GaS(0001) (P63/mmc) on CaZn2As2(0001) (P-3m1)
functional: r²SCAN+rVV10
interface separation energy: 0.28 J/m^2
shortest nearest-neighbor distance across the interface: 2.96 Å
interface dipole: -0.35 eV

AlP(001) covered by TaGe2
functional: r²SCAN with HSE06 band edges
remark: this method failed a lab check: a barrier's change between two contacts on one III–V crystal; this method failed a lab check: a barrier's change between two nitrides or other such compounds on Si or Ge
n-type Schottky barrier height: 0.58 eV
p-type Schottky barrier height: 1.68 eV

PtSi(110)//Si0.5Ge0.5(111) interface, P on Ge/Si site, 1.25 × 10¹⁴ atoms per square centimeter
functional: HSE06
remark: the Fermi level reaches a band edge; a lone dopant may differ; an idealized interface; the same calculation in r2SCAN failed its lab check
electron Schottky barrier height: 0.92 eV
Schottky barrier height for holes: 0.00 eV

AlGaN2(10-10) covered by ZrZn
functional: r²SCAN
specific interfacial energy: -0.45 J/m^2

ZrSiTe/single-layer MoS2 contact
functional: r²SCAN+rVV10
ideal work of separation (unrelaxed): 0.292 J/m^2
interlayer spacing at the contact: 3.489 Å
contact work function: 4.888 eV
ΔE_vac on adding the sheet: 0.131 eV

BiMo/Al2O3 gate stack
functional: r²SCAN with HSE06 band edges
remark: a learned potential made the glass; doubtful
p-type Schottky barrier height: 4.028 eV

HfSi on CdTe(001)
functional: r²SCAN with HSE06 band edges
remark: this method failed a lab check: a barrier's change between two contacts on one III–V crystal; this method failed a lab check: a barrier's change between two nitrides or other such compounds on Si or Ge
n-type Schottky barrier height: 0.67 eV
p-type Schottky barrier height: 0.57 eV

HfO2 in contact with Ga2AsSb
functional: r²SCAN with hybrid band edges
remark: a learned potential made the glass; this method failed its lab check
conduction-edge offset (HfO2 minus Ga2AsSb): 2.563 eV
valence-edge offset (barrier for holes from Ga2AsSb into HfO2): 3.264 eV

largely disordered Pb3Ir/Al2O3 gate stack, with 2 O/nm² at the interface
functional: r²SCAN
remark: a learned potential made the glass; this method failed its lab check
metal gate effective work function: 4.234 eV

AlGaN2(000-1) covered by Ti2AlC
functional: r²SCAN
specific interfacial energy: -3.11 J/m^2

MgAg(100) (Pm-3m) on Mg2NF(001) (I41/amd)
functional: r²SCAN+rVV10
remark: this method failed a lab check: work of separation
interface separation energy: 0.91 J/m^2

Pm-3m ZrIr3(111) on Pnna BiNbO4(010)
functional: r²SCAN+rVV10 with HSE06 band edges
remark: this method failed a lab check: a barrier's change between two metals on one substrate
n-type Schottky barrier height: 1.67 eV
p-type Schottky barrier height: 2.47 eV